DFT results

At the RPBE on r²SCAN geometries level, Zr substituting for Sc at the (111) coherent twin boundary in Al3Sc (space group Pm-3m) (remark: not checked against measurements; the reference site may not be converged) shows an E_seg at the site nearest the fault plane, negative for binding of 0.072 eV and a segregation energy at the lowest-energy site near the fault (negative = bound) of 0.036 eV.
According to RPBE on r²SCAN geometries, Fe on Ir's site at the top of the slip by 1/6[11-2] on (111) in Ir (space group Fm-3m) (remark: not checked against measurements) has an E_seg at the site nearest the fault plane, negative for binding of -0.074 eV.
According to PBEsol on rescaled r²SCAN geometries (VASP), Ga on Ag's site at the intrinsic stacking fault on (111) in Ag (space group Fm-3m) (remark: not checked against measurements) has an E_seg at the site nearest the fault plane, negative for binding of -0.036 eV.
According to PBEsol on r²SCAN geometries, P replacing Al at the peak of the γ-surface path for a 1/6[11-2] displacement on (111) in Al (space group Fm-3m) (remark: not checked against measurements) has an E_seg at the site nearest the fault plane, negative for binding of -0.147 eV.
At the PBEsol on rescaled r²SCAN geometries (VASP) level, Ca on Ru's site at the intrinsic stacking fault on (111) in Ru (space group Fm-3m) (remark: not checked against measurements; the reference site may not be converged) shows an E_seg at the site nearest the fault plane, negative for binding of 0.757 eV and a segregation energy at the lowest-energy site near the fault (negative = bound) of -0.140 eV.
At the BEEF-vdW on rescaled rev-vdW-DF2 geometries level, Pt substituting for one Si atom at a depth of 3.0 Å in Co/Si-terminated CoSi(100) (remark: the same calculation in rev-vdW-DF2 missed its lab check on pure metals) shows an energy of segregation from the corresponding site 4.4 Å deep to this site (negative if favorable) of -0.08 eV.
According to r2SCAN, Cr_Rh at the (111) intrinsic stacking fault in Rh (space group Fm-3m) (remark: not checked against measurements) has an E_seg at the site nearest the fault plane, negative for binding of -0.070 eV and a segregation energy at the lowest-energy site near the fault (negative = bound) of -0.085 eV.
At the r2SCAN level, yttrium on a gallium site at an I1-type (0001) stacking fault in GaN (space group P6_3mc) (net charge 0 e) (remark: not checked against measurements) shows an E_seg at the site nearest the fault plane, negative for binding of 0.004 eV, a segregation energy at the lowest-energy site near the fault (negative = bound) of 0.003 eV and a Δγ per 1% of sites (dilute random solution estimate) of 3.6 mJ/m².
According to PBEsol on rescaled r²SCAN geometries (VASP), antimony occupying the silicon site at a single Shockley fault with (3,1) stacking on the (0001) plane of SiC (space group P6_3mc) (4H stacking, Zhdanov indices ordered towards the Si face, total charge +1 e) (remark: not checked against measurements; uncertain by about 0.005 eV from the potential step across the fault) has a segregation energy (on the site nearest the fault plane, negative if bound, from the bulk's hexagonal site, from the side of the polar fault on which the guest's energy is lower) of 0.054 eV and a segregation energy (on the lowest site near the fault, negative if bound, from the bulk's hexagonal site, from the side of the polar fault on which the guest's energy is lower) of 0.025 eV.
According to rev-vdW-DF2, a single Cu dopant replacing a host atom 2.5 Å under the Mo(111) surface (remark: this method missed its lab check on pure metals; reference state: run without spin, though it may be magnetic) has an energy of segregation from the corresponding site 5.2 Å deep to this site (negative if favorable) of -0.01 eV.
At the PBEsol on r²SCAN geometries level, V replacing Ti at the peak of the γ-surface path for a 1/2[1-10] displacement on (110) in TiN (space group Fm-3m) (remark: not checked against measurements; this method finds another magnetic state) shows an E_seg at the site nearest the fault plane, negative for binding of -0.279 eV.
At the r²SCAN+rVV10 on rescaled rev-vdW-DF2 geometries level, P_Rh in RhSi(011) (structure type MnP, Si termination, depth 0.8 Å) (axis convention b < a < c, P relaxes away from the substitutional site) (remark: the same calculation in rev-vdW-DF2 missed its lab check on pure metals; metastable, as the impurity lies lower away from the site; reference state: a whole plane shifted sideways, so it may depend on the slab's size) shows an energy of segregation from the corresponding site 3.3 Å deep to this site (negative if favorable) of -1.20 eV.
According to PBEsol on r²SCAN geometries, Ga on Ta's site at the coherent twin boundary on (112) in Ta (space group Im-3m) (after sliding sideways from the ideal structure) (remark: not checked against measurements; the reference site may not be converged) has an E_seg at the site nearest the fault plane, negative for binding of -0.123 eV.
According to RPBE on rescaled rev-vdW-DF2 geometries, Ru in place of one Ni atom 0.7 Å below the Ni-terminated δ-Ni2Si(100) surface (axes b < a < c) (remark: the same calculation in rev-vdW-DF2 missed its lab check on pure metals) has an energy of segregation from the corresponding site 3.8 Å deep to this site (negative if favorable) of 0.31 eV.
At the r2SCAN level, Mn replacing Nb at the peak of the γ-surface path for a 1/2[1-11] displacement on (110) in Nb (space group Im-3m) (remark: not checked against measurements) shows an E_seg at the site nearest the fault plane, negative for binding of 0.041 eV, a segregation energy at the lowest-energy site near the fault (negative = bound) of 0.025 eV and a Δγ per 1% of sites (dilute random solution estimate) of 5.2 mJ/m².
At the r²SCAN (VASP) level, C_N at the (111) intrinsic stacking fault in AlN (space group F-43m) (net charge -1 e) (remark: not checked against measurements; uncertain by about 0.02 eV from the potential step across the fault) shows a dopant segregation energy at the site closest to the fault plane, taken from the side of the polar fault with the lower dopant energy, negative values meaning segregation is favored of 0.246 eV and a dopant segregation energy at the most favorable site near the fault, taken from the side of the polar fault with the lower dopant energy, negative values meaning segregation is favored of -0.003 eV.